At the r2SCAN with semicore states level, an O atom (bonded to 2 In and 1 Ga at 1.87 to 2.16 Å) in a-InGaZnO (In:Ga:Zn = 2:2:1) (defect-free, quenched sample 1) (remark: such values missed their lab check; a learned potential made the glass) shows a NQCC C_Q for ¹⁷O of 5.11 MHz. At the HSE06 on r2SCAN geometries level, an O atom (bonded to 1 In and 3 Zn; 2.93 Å from the defect) at an O vacancy (charge 0; the missing O was bonded to 2 In and 2 Zn; nearest metals In at 1.8 Å, In at 2.2 Å, Zn at 2.4 Å, Zn at 3.0 Å and Zn at 3.4 Å) in amorphous In-Ga-Zn oxide (In:Ga:Zn = 1:1:4) (remark: such values missed their lab check; a learned potential made the glass; it may ionize in a larger cell) shows a NQCC C_Q for ¹⁷O of 2.12 MHz. According to HSE06 on r2SCAN geometries, an O atom (bonded to 2 In and 2 Zn; 3.10 Å from the defect) at an O vacancy holding one H (charge +1; as H on metal; the missing O was bonded to 1 In, 1 Ga and 1 Zn; nearest metals In at 2.1 Å, Zn at 2.4 Å, Ga at 3.3 Å, In at 3.5 Å and Zn at 3.7 Å) in amorphous InGaZnO4 of low density (5.24 g/cm³) (remark: such values missed their lab check; a learned potential made the glass; includes a lasting rearrangement of the glass) has a NQCC C_Q for ¹⁷O of -2.42 MHz. According to LAK on r2SCAN geometries, an O atom (bonded to 2 In and 2 Zn; 3.47 Å from the defect) at an O vacancy (charge 0; the missing O was bonded to 2 In and 2 Zn; nearest metals Zn at 1.8 Å, In at 1.9 Å, Zn at 2.2 Å, In at 2.5 Å and In at 2.9 Å) in amorphous In-Ga-Zn oxide (In:Ga:Zn = 2:1:2) (remark: such values missed their lab check; a learned potential made the glass; it may ionize in a larger cell; the sign means little, as η is near 1) has a NQCC C_Q for ¹⁷O of -2.63 MHz. At the r2SCAN meta-GGA level, an O atom (bonded to 2 In, 1 Ga and 1 Zn at 1.87 to 2.38 Å) in a-InGaZnO (In:Ga:Zn = 4:2:3) (defect-free, quenched sample 2) (remark: such values missed their lab check; a learned potential made the glass) shows a NQCC C_Q for ¹⁷O of -2.45 MHz and a quadrupolar asymmetry parameter η$_{Q}$ of 0.84. At the LAK on r2SCAN geometries level, an O atom (bonded to 1 Ga and 3 Zn; 3.15 Å from the defect) at interstitial H (charge -1; as a hydroxyl; nearest metals Zn at 2.5 Å, Zn at 2.5 Å, Zn at 2.6 Å, Zn at 2.8 Å and Zn at 3.0 Å) in a-InGaZnO (In:Ga:Zn = 1:3:6) (remark: such values missed their lab check; a learned potential made the glass; it may ionize in a larger cell; metals trap two of the electrons, and in HSE06 such forms are almost never as stable as charge +1; the sign means little, as η is near 1) shows a NQCC C_Q for ¹⁷O of 2.57 MHz. At the LAK on r2SCAN geometries level, an O atom (bonded to 4 In at 2.11 to 2.18 Å) in In$_{2}$O$_{3}$ in the amorphous phase (defect-free, quenched sample 1) (remark: such values missed their lab check; a learned potential made the glass) shows a NQCC C_Q for ¹⁷O of 2.73 MHz. According to LAK on r2SCAN geometries, an O atom (bonded to 1 In and 3 Zn at 1.91 to 2.34 Å) in amorphous oxide of In and Zn in the atomic ratio 1:1 (defect-free, quenched sample 1) (remark: such values missed their lab check; a learned potential made the glass) has a NQCC C_Q for ¹⁷O of 2.97 MHz. According to r2SCAN meta-GGA, an O atom (bonded to 3 In at 2.05 to 2.14 Å) in a-InGaZnO (In:Ga:Zn = 5:1:6) (defect-free, quenched sample 2) (remark: such values missed their lab check; a learned potential made the glass) has a NQCC C_Q for ¹⁷O of 3.41 MHz and a quadrupolar asymmetry parameter η$_{Q}$ of 0.54. At the LAK on r2SCAN geometries level, an O atom (bonded to 1 In, 2 Ga and 1 Zn at 1.91 to 2.21 Å) in a-InGaZnO (In:Ga:Zn = 1:2:1) (defect-free, quenched sample 1) (remark: such values missed their lab check; a learned potential made the glass) shows a NQCC C_Q for ¹⁷O of 2.90 MHz. According to r2SCAN meta-GGA, an O atom (bonded to 2 In and 2 Ga at 1.87 to 2.48 Å) in amorphous oxide of In and Ga in the atomic ratio 1:1 (defect-free, quenched sample 1) (remark: such values missed their lab check; a learned potential made the glass) has a NQCC C_Q for ¹⁷O of -3.23 MHz and a quadrupolar asymmetry parameter η$_{Q}$ of 0.78. According to r2SCAN meta-GGA, an O atom (bonded to 4 Zn at 1.90 to 2.04 Å) in amorphous oxide of Ga and Zn in the atomic ratio 1:5 (defect-free, quenched sample 2) (remark: such values missed their lab check; a learned potential made the glass) has a NQCC C_Q for ¹⁷O of -1.91 MHz and a quadrupolar asymmetry parameter η$_{Q}$ of 0.87. At the r2SCAN meta-GGA level, an O atom (bonded to 4 In; 2.88 Å from the defect) at an O vacancy holding two H (charge +2; as one H on metal and a hydroxyl; the missing O was bonded to 1 In and 2 Ga; nearest metals In at 1.8 Å, Ga at 1.8 Å, Ga at 2.7 Å, Ga at 2.9 Å and Ga at 3.5 Å) in amorphous In-Ga oxide (In:Ga = 3:1) (remark: such values missed their lab check; a learned potential made the glass) shows a NQCC C_Q for ¹⁷O of 2.48 MHz and a quadrupolar asymmetry parameter η$_{Q}$ of 0.62. At the LAK on r2SCAN geometries level, an O atom (bonded to 1 In and 2 Ga at 1.82 to 2.09 Å) in a-InGaZnO (In:Ga:Zn = 1:3:2) (defect-free, quenched sample 5) (remark: such values missed their lab check; a learned potential made the glass) shows a NQCC C_Q for ¹⁷O of 5.66 MHz. According to r2SCAN meta-GGA, an O atom (bonded to 4 In; 3.46 Å from the defect) at interstitial H (charge -1; as a hydroxyl; nearest metals Ga at 2.4 Å, In at 2.6 Å, In at 2.7 Å, In at 2.8 Å and In at 3.2 Å) in a-InGaZnO (In:Ga:Zn = 4:1:1) (remark: such values missed their lab check; a learned potential made the glass; metals trap two of the electrons, and in HSE06 such forms are almost never as stable as charge +1; includes a lasting rearrangement of the glass) has a NQCC C_Q for ¹⁷O of -1.21 MHz and a quadrupolar asymmetry parameter η$_{Q}$ of 0.19. According to r2SCAN meta-GGA, an O atom (bonded to 2 In, 1 Ga and 1 Zn; to 2 In and 1 Ga without the defect; 3.34 Å from the defect) at an O vacancy (charge 0; the missing O was bonded to 3 In and 1 Zn; nearest metals In at 1.8 Å, Zn at 1.8 Å, In at 2.2 Å, In at 2.9 Å and Zn at 3.7 Å) in amorphous In-Ga-Zn oxide (In:Ga:Zn = 1:1:2) (remark: such values missed their lab check; a learned potential made the glass) has a NQCC C_Q for ¹⁷O of 4.05 MHz and a quadrupolar asymmetry parameter η$_{Q}$ of 0.37.